Calculated properties

crystal  system  method  remark  result
(111)-oriented rock-salt MgO/BeO superlattice  2 and 1 cation planes in turn, stress-free, space group Pc, pseudocubic axes a ≤ b ≤ c  PBEsol on r²SCAN+rVV10 geometries  not checked against measurements; the rock-salt cell is probably only metastable; the rock-salt cell is far from its ideal form; functionals give different space groups  mean Z*$_{aa}$(O) -1.88 e; mean Born effective charge Z*$_{bb}$ of O -1.88 e; mean Z*$_{cc}$(O) -1.97 e
anatase cell of 8 TiO$_2$ units with 1 of its titanium atoms replaced by hafnium  (101) film at 0% biaxial strain, space group P-42m, the ideal anatase cell's axes  PBEsol on r²SCAN+rVV10 geometries  not checked against measurements  mean Z*$_{aa}$(O) -3.19 e; mean Born effective charge Z*$_{bb}$ of O -3.19 e; mean Z*$_{cc}$(O) -2.79 e
Ruddlesden-Popper phase Sr$_3$Zr$_2$O$_7$  (001) film at -2% biaxial strain, space group Cmc21, the ideal Ruddlesden-Popper cell's axes a ≤ b  PBEsol on r²SCAN+rVV10 geometries  not checked against measurements  mean Z*$_{aa}$(O) -2.72 e; mean Born effective charge Z*$_{bb}$ of O -2.72 e; mean Z*$_{cc}$(O) -2.64 e
Ruddlesden-Popper Sr5Ti4O13  (001) film at +1% biaxial strain, space group Cmc21, the ideal Ruddlesden-Popper cell's axes a ≤ b  PBEsol on r²SCAN+rVV10 geometries  not checked against measurements; its symmetry isn't settled  mean Z*$_{aa}$(O) -3.07 e; mean Born effective charge Z*$_{bb}$ of O -3.07 e; mean Z*$_{cc}$(O) -3.01 e
anatase TiO2 with 4 Al for Ti and 2 O vacancies in 8 formula units  lowest arrangement found, stress-free, space group P1, the ideal anatase cell's axes a ≤ b  PBEsol on r²SCAN+rVV10 geometries  not checked against measurements; the anatase cell is probably only metastable; the anatase cell is partly reconstructed  mean Z*$_{aa}$(O) -2.14 e; mean Born effective charge Z*$_{bb}$ of O -2.13 e; mean Z*$_{cc}$(O) -2.44 e
anatase-type TiO$_2$ doped with 1 Ti-site V and 1 O-site N per 8 formula units  lowest arrangement found, stress-free, space group Cm, the ideal anatase cell's axes a ≤ b  PBEsol on r²SCAN+rVV10 geometries  not checked against measurements  mean Z*$_{aa}$(O) -3.44 e; mean Born effective charge Z*$_{bb}$ of O -2.91 e; mean Z*$_{cc}$(O) -2.90 e; mean Z*$_{aa}$(N) -0.98 e; mean Born effective charge Z*$_{bb}$ of N -4.93 e; mean Z*$_{cc}$(N) -2.19 e
rutile-structured TiO$_2$ with Ti-site Ge substitution (1 in 8 f.u.)  (110) film clamped to the lattice of MoO2, space group Cm, the ideal rutile cell's axes a ≤ b  PBEsol on r²SCAN+rVV10 geometries  not checked against measurements; for one orientation of the dopants  mean Z*$_{aa}$(O) -2.60 e; mean Born effective charge Z*$_{bb}$ of O -2.60 e; mean Z*$_{cc}$(O) -3.46 e
Al-substituted rutile TiO$_2$ (8-f.u. supercell, 2 Al_Ti, 1 oxygen vacancy)  lowest arrangement found, (101) film clamped to the lattice of SnO2, space group P1, the ideal rutile cell's axes  PBEsol on r²SCAN+rVV10 geometries  not checked against measurements  mean Z*$_{aa}$(O) -2.29 e; mean Born effective charge Z*$_{bb}$ of O -2.34 e; mean Z*$_{cc}$(O) -2.97 e
rutile TiO2 with 1 Mg for Ti and 1 O vacancy in 8 formula units  lowest arrangement found, (110) film clamped to the lattice of SnO2, space group P1, the ideal rutile cell's axes a ≤ b  PBEsol on r²SCAN+rVV10 geometries  not checked against measurements; for one orientation of the dopants  mean Z*$_{aa}$(O) -2.56 e; mean Born effective charge Z*$_{bb}$ of O -2.57 e; mean Z*$_{cc}$(O) -2.70 e
a (001) superlattice of rutile TiO2 and HfO2  7 and 1 cation planes in turn, stress-free, space group Pmna, the ideal rutile cell's axes a ≤ b  PBEsol on r²SCAN+rVV10 geometries  not checked against measurements  mean Z*$_{aa}$(O) -3.00 e; mean Born effective charge Z*$_{bb}$ of O -3.00 e; mean Z*$_{cc}$(O) -3.65 e
rutile TiO$_2$ with 1 Ti replaced by Bi and 1 O by F in a supercell of 8 formula units  lowest arrangement found, stress-free, space group Cm, the ideal rutile cell's axes a ≤ b  PBEsol on r²SCAN+rVV10 geometries  not checked against measurements  mean Z*$_{aa}$(O) -2.80 e; mean Born effective charge Z*$_{bb}$ of O -2.80 e; mean Z*$_{cc}$(O) -3.39 e; mean Z*$_{aa}$(F) -1.53 e; mean Born effective charge Z*$_{bb}$ of F -1.53 e; mean Z*$_{cc}$(F) -2.09 e
coherent rutile TiO$_2$/HfO$_2$ multilayer with periodic (100) stacking  1 and 3 cation planes in turn, stress-free, space group P2, the ideal rutile cell's axes  PBEsol on r²SCAN+rVV10 geometries  not checked against measurements  mean Z*$_{aa}$(O) -2.74 e; mean Born effective charge Z*$_{bb}$ of O -2.75 e; mean Z*$_{cc}$(O) -3.04 e
GdScO$_3$ with the perovskite structure  (001) film at 0% biaxial strain, space group Pnma, pseudocubic axes a ≤ b  PBEsol on r²SCAN+rVV10 geometries  not checked against measurements; functionals give different space groups  mean Z*$_{aa}$(O) -2.71 e; mean Born effective charge Z*$_{bb}$ of O -2.48 e; mean Z*$_{cc}$(O) -2.71 e
Be-substituted rocksalt MgO (2 Be_Mg per 16-f.u. cell)  one quasi-random cell, (001) film clamped to the lattice of NbN, space group P1, pseudocubic axes a ≤ b  PBEsol on r²SCAN+rVV10 geometries  not checked against measurements  mean Z*$_{aa}$(O) -1.99 e; mean Born effective charge Z*$_{bb}$ of O -1.98 e; mean Z*$_{cc}$(O) -1.93 e
rutile TiO$_2$ with 1 Ti replaced by Be and 2 O by F in a supercell of 8 formula units  lowest arrangement found, stress-free, space group Cm, the ideal rutile cell's axes a ≤ b  PBEsol on r²SCAN+rVV10 geometries  not checked against measurements  mean Z*$_{aa}$(O) -2.73 e; mean Born effective charge Z*$_{bb}$ of O -2.64 e; mean Z*$_{cc}$(O) -3.48 e; mean Z*$_{aa}$(F) -1.88 e; mean Born effective charge Z*$_{bb}$ of F -1.94 e; mean Z*$_{cc}$(F) -1.45 e
Ga-doped anatase TiO$_2$ with 1 Ga on the Ti sublattice and 1 Li at interstitial sites per 16 f.u.  lowest arrangement found, stress-free, space group C2, the ideal anatase cell's axes a ≤ b  PBEsol on r²SCAN+rVV10 geometries  not checked against measurements  mean Z*$_{aa}$(O) -3.17 e; mean Born effective charge Z*$_{bb}$ of O -3.17 e; mean Z*$_{cc}$(O) -2.78 e; mean Z*$_{aa}$(Li) 0.97 e; mean Born effective charge Z*$_{bb}$ of Li 0.97 e; mean Z*$_{cc}$(Li) 1.05 e